According to HISS, the (110) surface of Pt4CuGa in C2/m (10.8 Å film) has a near-Fermi-level density of states (DOS, window half-width ≈ 0.2 eV) of 0.320 states/eV per atom.
At the GGA-PBEsol level, a (110)-oriented surface of Ir2MnHf in Fm-3m (4.4 Å thick film) shows a surface energy σ of 2.1 J/m^2.
According to r²SCAN, a (100)-oriented surface of Zn2MoHf2 in Cmmm (3.6 Å thick film) has a near-Fermi-level density of states (DOS, window half-width ≈ 0.2 eV) of 0.981 states/eV per atom.
According to GGA-PBEsol, a (11-20)-oriented surface of Hf2CN4 in P-3m1 (7.0 Å thick film) has an electron affinity χ of 3.0 eV.
At the PET-OMat-S (machine-learned potential) level, a (101)-oriented surface of Bi2RhCa in P4/nmm (8.2 Å thick film) shows a surface energy σ of 0.4 J/m^2.
According to HSE, Ba substituting for Rb in AlRbCs2Cl6 in Fm-3m (sublattice concentration 1/4) has a calculated maximum bandgap in the neighbourhood of the Fermi energy of 5.711 eV and a calculated HOMO-LUMO energy gap ΔE_HL of 0.000 eV.
According to LDA, Si substituting for Ag in AgTi2 in I4/mmm (sublattice concentration 1/9) has a near-Fermi-level density of states (DOS, window half-width ≈ 0.4 eV) of 0.938 states/eV per atom.
At the rev-vdW-DF2 level, an isolated sheet of LaHBr2 in P63/mmc (3-layer) shows an ionisation energy of 7.2 eV.
At the HSE level, the (110) surface of ScNbO4 in C2/m (11.1 Å film) shows a surface energy σ of 0.7 J/m^2.
At the GGA-PBEsol level, Zr substituting for Ca in brownmillerite Al2Ca2O5 (sublattice concentration 1/8) shows a substitution energy of 3.4 eV.
According to r²SCANh, Cd substituting for Ga (site 1 of 4) in Ga4InNAs4 in R3m (sublattice concentration 1/16) has a calculated HOMO-LUMO energy gap ΔE_HL of 0.000 eV.
At the HSE level, MoGeO2 in R-3m shows a calculated E_gap of 0.0 eV.
According to MACE-MPA-0 (machine-learned potential), Np2NSb in R-3m has a shear modulus (VRH average) of 25.02 GPa, a Young's modulus (Voigt–Reuss–Hill average) of 68.32 GPa, an elastic constant C11 of 105.1 GPa, an elastic constant C12 of 53.27 GPa, an elastic constant C13 of 96.64 GPa and an elastic constant C33 of 162.1 GPa.
According to r²SCAN, Cd2Sr2P3 in C2/m has a mean atomic volume of 25 Å3/atom.
According to PET-OMAD-S (machine-learned potential), a neutral Cu vacancy (next to 6 Al, 4 Cu and 2 Ni) in NiCu5Al4 in Cm (30-atom cell, from the pure elements) has a defect formation enthalpy ΔH_f of 0.9 eV.
According to HSEsol, a (11-20)-oriented surface of MnSc2MgO6 in R-3 (10.5 Å thick film) has a calculated E_gap of 2.9 eV.
At the GGA-PBEsol level, a (010)-oriented surface of Pb4SSeTe2 in Cm (6.6 Å thick film) shows an ionisation energy of 4.6 eV.
At the HSE level, a (001)-oriented surface of SnIrY in Pnma (15.9 Å thick film) shows a near-Fermi-level density of states (DOS, window half-width ≈ 0.2 eV) of 0.459 states/eV per atom.
According to r²SCAN, Ti substituting for Hf (site 1 of 2) in Hf4C2AsTe in P-6m2 (sublattice concentration 1/16) has a substitution energy of 0.3 eV.
At the r²SCAN level, a (001)-oriented surface of Al6Ir5 in Immm (12.7 Å thick film) shows a mean NN distance of 2.527 Å, a distance between the top and bottom atomic planes of the slab of 10.79 Å and a shortest interatomic distance of 2.473 Å.
According to PET-OMAD-S (machine-learned potential), Ag3PSe4 in I-42m has an elastic constant C44 of 18.08 GPa, a highest Gamma-point phonon wavenumber of the calculated cell of 370.5 cm-1, a Poisson's ratio from the Hill-averaged bulk and shear moduli of 0.391, a longitudinal wave velocity of the polycrystalline aggregate of 3.580 km s⁻¹, a transverse wave speed c_T in a polycrystalline solid of 1.513 km s⁻¹ and a Debye temperature derived from elastic moduli of 176.0 K.
At the r²SCAN level, RuAsSe in P21 (remark: doubtful) shows an average electron effective mass of 0.74 m₀.
At the r²SCAN level, a neutral As vacancy (site 1 of 5) in InAl5As5Sb in Cm (36-atom cell) shows an average outward relaxation of the first-neighbor shell around the defect of -0.187 Å and a maximum host-atom displacement Δr_max of 0.669 Å.
At the HSEsol level, a thin (001)-oriented layer of GaBr2 (~10 Å thick, outermost Br replaced by Cl) shows an ionisation energy of 7.5 eV.